Simulation summary

Rb2WBr6 (Fm-3m) | DFT-r2SCAN | density: 4.64 g cm⁻³ | ΔE vs. competing phases: -43 meV atom⁻¹ | crystal binding energy relative to isolated atoms: 3.21 eV/atom
ruthenarsenite (RuAs) | DFT-r2SCAN | density: 9.61 g cm⁻³ | ΔE vs. competing phases: 28 meV atom⁻¹ | crystal binding energy relative to isolated atoms: 4.88 eV/atom | Fermi-level density of states: 0.17 per eV per atom
Sr3MgSb2O9 (P-3m1) | DFT-r2SCAN | density: 5.87 g cm⁻³ | ΔE vs. competing phases: -16 meV atom⁻¹ | crystal binding energy relative to isolated atoms: 5.05 eV/atom
monoclinic Ca₂NdNbO₆ (P2₁, monoclinic) | DFT-r2SCAN | density: 5.12 g cm⁻³ | ΔE vs. competing phases: -14 meV atom⁻¹
monoclinic MgP₄ (P2₁/c, monoclinic) | DFT-r2SCAN | density: 2.49 g cm⁻³ | ΔE vs. competing phases: -111 meV atom⁻¹ | crystal binding energy relative to isolated atoms: 3.45 eV/atom [measured: density 2.56 g/cm³ (CdP4 type, powder, directly measured density)]
hexagonal AuScO₂ (P6₃/mmc, hexagonal) | DFT-r2SCAN | density: 8.24 g cm⁻³ | ΔE vs. competing phases: 17 meV atom⁻¹ | crystal binding energy relative to isolated atoms: 5.71 eV/atom
half-Heusler ScRhTe | r2SCAN+rVV10 | density: 7.48 g cm⁻³ | ΔE vs. competing phases: -80 meV atom⁻¹ | crystal binding energy relative to isolated atoms: 5.38 eV/atom
triclinic LiBi₂Cl₇ (P-1, triclinic) | r2SCAN+rVV10 | density: 4.01 g cm⁻³ | ΔE vs. competing phases: 46 meV atom⁻¹ | crystal binding energy relative to isolated atoms: 2.95 eV/atom
KPrSiS4 (P21) | DFT-r2SCAN | density: 3.06 g cm⁻³ | ΔE vs. competing phases: -54 meV atom⁻¹ [measured: KPrSiS4 (monoclinic): density 3.161 g/cm³ (single crystal, X-ray density)]
tetragonal Ba₂Nb₅O₉ (P4/mmm, tetragonal) | DFT-r2SCAN | density: 6.86 g cm⁻³ | ΔE vs. competing phases: -11 meV atom⁻¹ | crystal binding energy relative to isolated atoms: 6.68 eV/atom | Fermi-level density of states: 0.14 per eV per atom
cubic Mn₂₃B₆ (Fm-3m, cubic) | DFT-r2SCAN | density: 6.76 g cm⁻³ | ΔE vs. competing phases: 41 meV atom⁻¹ | crystal binding energy relative to isolated atoms: 3.99 eV/atom | Fermi-level density of states: 0.57 per eV per atom
CrNi4 (I4/m) | DFT-r2SCAN | density: 8.81 g cm⁻³ | ΔE vs. competing phases: 45 meV atom⁻¹ | crystal binding energy relative to isolated atoms: 4.37 eV/atom | Fermi-level density of states: 1.38 per eV per atom